First-principles data

InGaZnO4 in P2/m, (Li_Zn + H_i) complex, ordered-cation model, ground-state structure for each q by HSEsol (remark: not checked against measurements) -> relaxation volume of the defect with charge +1, electron chemical potential at the VBM 2.6 Å³, relaxation volume for q = +1, EF at the CBM 6.3 Å³
amorphous SiO2 with 4.1 OH/nm², reaction O-H* + O-Co(C5H5)* → (O)2Co* + CpH (later ligand exchange; following O-H* + CoCp2 → O-Co(C5H5)* + CpH; the grafted Co is bonded to one O and one OH of the surface), 1.45 nm² slab cell by r2SCAN+rVV10 (remark: not checked against measurements; one patch of a glass that a learned potential made) -> net reaction energy to the desorbed, separated products 1.83 eV, energy change of reaction up to the adsorbed products 0.50 eV, desorption energy of the gaseous product 1.33 eV
oxygen in-diffusion at Ru(0001), O_ads → O_sub for the weakest-bound of 3 adatoms per cell (5.2 atoms nm⁻²), minimum-energy sites, subsurface site taken within the first 2.15 Å, coadsorbates staying on the surface by RPBE + harmonic transition-state theory on rescaled rev-vdW-DF2 geometries and vibrations (remark: not checked against measurements) -> log₁₀(k/s⁻¹) at 200 °C -29.4, log₁₀(k/s⁻¹) at 300 °C -22.0, log₁₀(k/s⁻¹) at 400 °C -16.8
amorphous HfO2 with 6.7 OH per nm², then modified (OH replaced by Cl: 0.8 per nm²), recoil ejection of Cl from the surface, kick along the outward normal to the Cl atom, which has 1 Cl-Hf bond to the surface and is outermost, 1.19 nm² cell at 0 K, one trajectory after a recoil of 6.414 eV by r2SCAN molecular dynamics (remark: the fragment may still share charge with the slab where its flight was stopped; a learned potential made the glass) -> peak retarding force on the recoiling chlorine atom 1.80 eV/Å, upward shift of the chlorine atom where the force is largest 0.76 Å, zenith angle of the direction of travel as the ejected Cl clears the surface 7 degrees, lateral kinetic energy of the Cl atom as it clears the surface 0.04 eV, slab kinetic energy as the Cl atom clears the surface 0.09 eV, max. displacement in the slab as the Cl gets clear 0.34 Å